Computed values

formula & symmetry & system & method & remark & result \\
\hline
T2-MgAl2C2 & - & biaxially strained by -1.2% in the (0001) plane & PBEsol & - & hole mass (harmonic mean over directions) 0.605 m_e; energy relative to the unstrained cell 4.354 meV/atom; mean in-plane stress, positive in tension -5.176 GPa \\
SnGeSeTe & Pmn21 & - & rev-vdW-DF2 & doubtful: the gap is so narrow that the bands may be inverted & hole mass (harmonic mean over directions) 0.185 m_e \\
Sc2AlGaO6 & R3 & - & PW91 & - & hole mass (harmonic mean over directions) 1.610 m_e \\
hexagonal Hf3Si3N8 & P-6, hexagonal & - & r2SCAN & - & hole mass (harmonic mean over directions) 3.456 m_e \\
monoclinic CuInW2O8 & P2, monoclinic & uniaxial strain ∥ [001]: +2%, transverse dimensions constant & r2SCAN & doubtful & hole mass (harmonic mean over directions) 2.846 m_e \\
monoclinic Sc2InN3 & C2/m, monoclinic & - & PBEsol & - & hole mass (harmonic mean over directions) 0.427 m_e \\
rhombohedral In4GaAl2P7 & R3m, rhombohedral & - & PBEsol & - & hole mass (harmonic mean over directions) 0.222 m_e \\
monoclinic Zn2GeSiN4 & Pc, monoclinic & - & LDA & - & hole mass (harmonic mean over directions) 1.102 m_e \\